sodium metathioborate [R-3c, #167], substitutional Se impurity at the S site (2-fold site), substituted fraction x = 1/24 / DFT-HSE06 / lattice parameter a 15.18 angstrom / unit-cell edge length c 7.597 angstrom / mean distance between the dopant and its 2 nearest neighbours 1.954 angstrom / per-atom volume change ΔV/V0 0.737 %
(101)-oriented Ti3FeRh2 surface [P4/mmm, #123], film 11.2 angstroms in thickness / DFT-r2SCAN / density of states within about 0.2 eV of the Fermi energy 0.708 states/eV per atom
Sc2MoGa5 [I4mm, #107], neutral Mo-on-Ga antisite defect (10-fold site), 32-site supercell / DFT-PBEsol / density of states within about 0.4 eV of the Fermi energy 0.427 states/eV per atom
TaTi2O6 [P42/mnm], (001) surface, 13.4 Å film / BLYP / net magnetization 0.10 Bohr magnetons per atom
(100)-oriented MgRh2Ni surface [I-4m2, #119], film 3.7 angstroms in thickness / DFT-PBEsol / work function 4.24 eV
(110)-oriented BaPdZnSb2 surface [P4/nmm, #129], film 7.1 angstroms in thickness / DFT-PBEsol / density of states within about 0.2 eV of the Fermi energy 0.496 states/eV per atom
Mn2Cr3AlSe8 [R-3m, #166], substitutional I impurity at the Se site (next to 3 Cr and 1 Mn), substituted fraction x = 1/16 / DFT-PBEsol (remark: doubtful: the moment doesn't fit the electron count, so bands are partly filled on this k-mesh) / net magnetic moment of the simulation cell (spin only) 37.66 Bohr magnetons / max. atomic spin moment ms 4.119 Bohr magnetons
Cs2SnBrI3 [Immm] / DFT-HSE06 / computed bandgap energy 1.51 eV
Ta3IrRu3Al [I4mm] / optB86b-vdW / density of states within about 0.4 eV of the Fermi energy 0.571 states/eV per atom
CsSnSb [P6_3mc, #186], substitutional Te impurity at the Sb site, substituted fraction x = 1/8 / PBEsol+D3(BJ) (remark: doubtful: the moment doesn't fit the electron count, so bands are partly filled on this k-mesh) / net magnetic moment of the simulation cell (spin only) 0.667 Bohr magnetons / max. atomic spin moment ms 0.136 Bohr magnetons
Ga3Al2PAs4 [Cm, #8] / DFT-HSE06 / lattice parameter a 20.72 angstrom / lattice constant b 3.988 angstrom / unit-cell edge length c 5.637 angstrom / density 4.399 g/cc / mean nearest-neighbour distance 2.424 angstrom / lattice angle β of the conventional cell 105.8 degrees
(001)-oriented TiV3 surface [Cmcm, #63], film 6.3 angstroms in thickness / DFT-PBEsol / work function 4.73 eV
(100)-oriented YMn2PN surface [Cmcm, #63], film 7.1 angstroms in thickness / DFT-HSE06 (remark: doubtful: it includes the strain energy of another functional's geometry) / surface energy σ 1.24 J/m2
SnGe5Te6 [Pm, #6], substitutional C impurity at the Ge site (site 3 of 3), substituted fraction x = 1/10 / PET-MAD-S 1.6 (machine-learned potential) / substitution energy 4.24 eV
Ba6Sr5CaMg4 [C2/m] / DFT-PBEsol / formation enthalpy -0.02 eV per atom
V2AlC MAX phase [P63/mmc] / DFT (LDA) / density of states within about 0.4 eV of the Fermi energy 0.542 states/eV per atom
Ru3PtPd2Si3 [Pm, #6], substitutional Pb impurity at the Pt site, substituted fraction x = 1/4 / DFT-HSE06 (remark: doubtful: it includes the strain energy of another functional's geometry) / substitution energy 3.41 eV
Co3CuAu4In4 [P2/m, #10] / DFT-r2SCAN / density of states within about 0.4 eV of the Fermi energy 0.443 states/eV per atom / spin polarisation of the electronic states near the Fermi level -24.82 % / max. atomic spin moment ms 1.706 Bohr magnetons / E_mix (ref. CuAuIn and CoAuIn, both Imma) -0.101 meV/atom
VNi6Si [P4/mmm, #123] / DFT-HSE06 / formation enthalpy -0.24 eV per atom
ordered Cd0.75Hg0.25S [P-43m, #215], substitutional Zn impurity at the Hg site, substituted fraction x = 1/4 / DFT-HSE06 (remark: doubtful: it includes the strain energy of another functional's geometry) / substitution energy -1.36 eV
(100)-oriented KAu3Sn3 surface [Pmmn, #59], film 4.7 angstroms in thickness / HSE12s / electron affinity (EA) 3.44 eV
cinnabar (mercury sulfide), substitutional Ir impurity at the Hg site, substituted fraction x = 1/12 / DSH / computed largest Eg near the Fermi energy 1.553 eV / computed HOMO-LUMO gap 1.553 eV / net magnetic moment of the simulation cell (spin only) 1 Bohr magnetons / max. atomic spin moment ms 0.614 Bohr magnetons [experimental value: undoped HgS (hexagonal, P3121): band gap = 2.0 eV (300 K)]
(0001)-oriented Mg4Zn3 surface [P6_3/m, #176], film 11.5 angstroms in thickness / DFT-PBEsol / work function 3.88 eV
ordered Rb0.8K0.2F [I4/mmm, #139] / HISS+SOC / computed smallest direct gap 8.661 eV